Crystal, Symmetry, Case, Method, Remark, Result
the gas-phase dissociative electron attachment e⁻ + CaCl2 → CaCl⁻ + Cl, -, -, PBE0-D3(BJ)//ωB97X-D3(BJ), not checked against measurements, 0 K thermochemical threshold energy 3.71 eV
clean Ru(0001), -, "band of the symmetric N-C stretch of CH3 bonded to N (mixed with the rock of CH3 bonded to N; one mode per cell) at the reacting site before the step NMe2* + H* → HNMe2 (earlier: HNMe2 dissociates at a bond to H), supercell cross-section 1.0 nm²", r2SCAN+rVV10, such values missed their lab check in r2SCAN+rVV10, harmonic vibrational wavenumber ν̃ 926 cm-1; harmonic frequency with H replaced by D 806 cm-1
a-Si3N4 surface bearing 4.3 NH2 groups and 4.3 NH groups per nm², -, "reaction RuO4 → RuO4* (in which the surface's Si-N bond parts) at a full inhibitor layer of benzotriazole (bound by benzotriazole + NH2* → C6H4N3* + NH3; 3.4 per nm²), less one molecule per cell,, 1.16 nm² surface unit cell, gas-phase pressure of 10 Pa", transition-state theory on optB88-vdW//r2SCAN+rVV10, "not checked against measurements; from a constrained structure, not a true saddle; its edge-sharing tetrahedra may be unusually reactive; one patch of a glass that a learned potential made; the final products' energy is unknown; the slab has a lower form; with estimated vibrations", "log10 of the site-normalised net rate (s⁻¹) at 150 °C, parallel reactions not considered -45.9; log10 of the site-normalised net rate (s⁻¹) at 250 °C, parallel reactions not considered -36.9; log10 of the site-normalised net rate (s⁻¹) at 350 °C, parallel reactions not considered -30.8"
"hydroxylated monoclinic HfO2(001), with 7.6 bridging OH per nm²", -, "etch step *Hf + *OH + HF(g) → *Hf-F + H2O(g) (HF turning OH into H2O), 1.06 nm^2 surface supercell", r2SCAN+rVV10, -, "r(Hf-F) at the TS, bond formed 2.44 Å; r(O-H) at the TS, bond formed 1.30 Å; r(F-H) at the TS, bond broken 1.06 Å; O-Hf distance at the transition state, a bond that the reaction breaks, shorter of two 2.14 Å; O–Hf distance at the saddle point, longer of two bonds broken by the reaction 2.42 Å; lower bound on the magnitude of the transition-state imaginary frequency 75 cm-1"
amorphous oxide of Ga and Zn in the atomic ratio 1:1, -, "O atom (of a hydroxyl; neighbours Ga at 1.90 Å (which has 3 O), Zn at 1.96 Å (4 O); H at 1.008 Å; 1.01 Å from the defect) at interstitial H (charge -1; as a hydroxyl; nearest metals Ga at 2.2 Å, Ga at 2.4 Å, Zn at 2.4 Å, Zn at 2.6 Å and Zn at 2.7 Å)", r2SCAN, "such values missed their lab check; a learned potential made the glass; metals trap two of the electrons, and in HSE06 such forms are almost never as stable as charge +1; includes a lasting rearrangement of the glass", ¹⁷O quadrupolar coupling constant C_Q 4.49 MHz; EFG asymmetry parameter η 0.39
reaction Ir(cyclo[CCHCHCHCH])* → Ir* + cyclo[CCHCHCHCH]* on Si-terminated IrSi(011) (axes b < a < c), -, -, optB88-vdW//rev-vdW-DF2, the same calculation in rev-vdW-DF2 missed its lab check; the saddle has no imaginary mode on a rigid slab, activation barrier relative to the adsorbed reactant 1.45 eV
"near-interface dangling-bond defect on a Si atom bonded to three O atoms, in SiO2 on (001) silicon (model 2)", -, 2.6 Å into the a-SiO2 from interface 1, r2SCAN, one site in one model; one charge is only metastable; the same calculation in HSE06 missed its lab check, defect level (0/-1) above EV of silicon 1.25 eV
the gas-phase reaction GaF2(OH) → GaF2 + OH, -, -, ωB97M(2)//PBE0-D3(BJ), not checked against measurements, BDE_298 416.7 kJ mol⁻¹
zinc-blende AlAs, F-43m, "Be on Al's site, charge -1, no free-carrier scattering, 1e20 defects/cm³", HSE06 (partly with r2SCAN force constants) + T-matrix and Boltzmann transport, the same calculation in r2SCAN missed its lab check on dopants that give free carriers; the defect's scattering is probably a little low, suppression of the phonon thermal conductivity at room temperature 24 %; additional thermal resistivity at room temperature 3.2 m K/kW
non-crystalline La2Si2O7, -, "reaction La-O + H2O → La-OH + H-O of one molecule with one La-O bond, local geometry of one bond selected for a low transition state: length 2.16 Å, La–O–La angles involving it 127° and 138°, 6 O nearest neighbours at the attacked La, 3 La at the leaving O", PBE0-D3(BJ) on r2SCAN+rVV10 geometries, "barely checked against measurements; a learned potential made the glass; other bonds change too; probably about 0.2 eV too low, to judge by coupled cluster on molecules; the search is unsure in glasses with a metal; the attacked bond doesn't fully break; a higher saddle may lie on the way", barrier height from the molecule's lowest-energy configuration adjacent to the bond 0.68 eV
amorphous InGaZnO4 of low density (4.75 g/cm³), -, "O atom (bonded to 1 In, 1 Ga and 1 Zn; 2.78 Å from the defect) at an O vacancy (charge +2; the missing O was bonded to 1 In, 1 Ga and 1 Zn; nearest metals Zn at 1.9 Å, In at 2.2 Å, Ga at 2.5 Å, Ga at 3.2 Å and Ga at 3.3 Å)", LAK on r2SCAN geometries, such values missed their lab check; a learned potential made the glass, ¹⁷O quadrupolar coupling constant C_Q 4.53 MHz
a-InGaZnO (In:Ga:Zn = 2:1:3), -, "O atom (bonded to 3 In; to 4 In without the defect; 2.44 Å from the defect) at interstitial H (charge -1; as H on metal; nearest metals In at 1.8 Å, In at 2.5 Å, In at 2.9 Å, In at 3.2 Å and Zn at 3.3 Å)", HSE06 on r2SCAN geometries, such values missed their lab check; a learned potential made the glass; usually not the lowest form at this charge, ¹⁷O quadrupolar coupling constant C_Q 5.54 MHz
gas-phase reaction P(OtBu)3 → P(OH)(OtBu)2 + Me2C=CH2, -, -, ωB97M-V//PBE0-D3(BJ), not checked against measurements, "ΔH^‡(298 K), single step 211.1 kJ mol⁻¹; one-step free-energy barrier, ΔG‡, at T = 298 K and p = 1 bar 206 kJ mol⁻¹; one-step free-energy barrier, ΔG‡, at T = 500 K and p = 1 bar 203 kJ mol⁻¹; one-step free-energy barrier, ΔG‡, at T = 700 K and p = 1 bar 201 kJ mol⁻¹"
complexation of [TeCl2(OH)2(H2O)] by Cl⁻ in water that consumes H⁺ and yields [TeCl3(OH)(H2O)] plus H2O, -, -, ωB97M-V/SMD//B3LYP-D4 with no outer waters and a literature proton hydration energy, "not checked against measurements, and ωB97M-V/SMD's mean absolute error on binding constants is 8.1 log units", log_10 K (25 °C) 1.2; ΔG°_rxn(25 °C) -6.9 kJ mol⁻¹
a-InGaZnO (In:Ga:Zn = 1:2:1), -, "O atom (neighbours Ga at 1.80 Å (which has 4 O), In at 2.14 Å (6 O), In at 2.15 Å (5 O)), quenched structure 1, no defects, broadening of 1 eV, energy axis shifted so the ZnO peak matches experiment", r2SCAN with half a core hole, not checked against measurements; a learned potential made the glass, O K-edge absorption cross section at the 1st of 2 peaks 1.05 Mb; cross section at the 2nd of 2 maxima in the O K-edge NEXAFS 1.13 Mb
parallel bilayer of H-MoTe2 with its upper layer shifted 1/6 of the cell's long diagonal from AbA AbA stacking, -, "at -4% biaxial strain, sites lettered from the bottom, anions in capitals, AbA BcB is at 1/3", r2SCAN+rVV10, not checked against measurements, energy relative to AbA BcB stacking 43.35 meV per unit cell; interlayer separation measured between the facing planes of atoms 4.007 Å; electrostatic potential of the top vacuum region relative to the bottom one -5.3 mV
gaseous Mo(SiCl3)Cl3, -, -, PBE0-D3(BJ)//ωB97X-D3(BJ), "the singlet is spin-contaminated, so the true gap may be twice this", ΔEST (singlet minus triplet) 34.7 kJ mol⁻¹
Si(111) with one H bonded to every outermost Si atom, -, "etch step (*Si)GeH(OH)2 → *SiH + Ge(OH)2(g) (Ge(OH)2 leaving), 1.15 nm^2 surface supercell", ωB97M-V//r2SCAN+rVV10, not checked against measurements, E_rxn to the adsorbed product state 0.37 eV
two-atom system of uncharged Mg and Co in free space, -, "energies in the center-of-mass system, classical scattering by the repulsive branch of the lowest state identified", scalar-relativistic LDA, not checked against measurements, transport cross section at 100 eV 2.73 Å²; transport cross section at 300 eV 1.61 Å²; transport cross section at 1000 eV 0.759 Å²; transport cross section at 3000 eV 0.350 Å²
Al, Fm-3m, "cleavage through a sheet of Cr on Al sites in the (111) plane, 3.63 Cr per nm² or 1 per 4 primitive cells of the plane, neutral cell, cut between atomic planes 2.30 Å apart", r2SCAN+rVV10 on r2SCAN geometries, the same calculation in r2SCAN missed its lab check, "change in relaxed work of separation per Cr atom (bulk-to-surface segregation energy, negative if embrittling) 0.19 eV; relative change in relaxed W_sep vs. the pure crystal 4.9 %"
amorphous Al2O3 with 7.2 OH per nm², -, "reaction WOCl4 → WOCl3* + Cl* (with one of the surface's O pulled off it and onto the W in the product's settled form), 1.11 nm² cell, gas at 10 Pa", transition-state theory on HSE06-D3(BJ)//r2SCAN+rVV10, r2SCAN+rVV10 missed its lab check on sticking probabilities; a higher saddle may lie on the way; includes a surface proton's move; one patch of a glass that a learned potential made; other bonds change too; the slab has a lower form; with estimated vibrations, "log10 of the first-order rate constant for reaction of the adsorbed species, in s⁻¹, at 250 °C 6.6"
the reaction Mo((CH3)3CN)2(N(CH3)2)* → Mo((CH3)3CN)(N(CH3)2)* + (CH3)3CN* on Si-terminated tetragonal MoSi2(112), -, -, rev-vdW-DF2, "this method missed its lab check; a lower path, on which other bonds change too, may exist", activation barrier relative to the adsorbed reactant 1.11 eV
Au (gold), Fm-3m, "free-standing 1.56 nm diameter [100] nanowire, 45 atoms/cell, 300 K, I ∥ wire axis, site-projected within atomic spheres", r2SCAN, -, ballistic conductance fraction at undercoordinated sites 52.0 %
AuLi2Sb, F-43m, r2SCAN-optimized geometry, LAK, the lattice has imaginary phonons at 295 K in one or more functionals, average carrier speed at the Fermi level 5.72 ×10⁵ m/s